{"formula": "ReSc₂", "sg": "Pm", "xc": "DFT-r2SCAN", "remark": "the magnetic order is undecided", "largest atomic moment [μB]": 0.50, "magnetisation [T]": 0.17, "size of the spin polarisation at Fermi level [%]": 3, "lead of parallel spins over the best other order [meV per magnetic atom]": 0.0}
{"formula": "AlLiSiSe₄", "sg": "I-4", "xc": "HSEsol", "net magnetic moment [μB per atom]": 0.00}
{"formula": "Mn₆WSc₂", "sg": "I4₁/amd", "xc": "DFT-r2SCAN", "shear modulus [GPa]": 70, "Young's modulus [GPa]": 160}
{"formula": "MgCu₂SiTe₄", "sg": "R-3m", "xc": "r2SCAN+rVV10", "density [g/cm³]": 6.40, "energy above competing phases [meV/atom]": 185, "cohesive energy [eV/atom]": 3.27, "states at Fermi level [per eV per atom]": 0.60}